{"compound": "rhombohedral intermetallic Hf₄TaMo₇", "space_group": "R3̄m, No. 166", "method": "PBEsol with the coupling to phonons, with spin-orbit coupling", "Sommerfeld coefficient γ, with spin-orbit coupling [mJ/(mol K²)]": 18.18}
{"compound": "orthorhombic intermetallic Hf₂Nb₉Tc", "space_group": "Pmm2, No. 25", "method": "PBEsol with the coupling to phonons, with spin-orbit coupling", "Sommerfeld coefficient γ, with spin-orbit coupling [mJ/(mol K²)]": 80.86}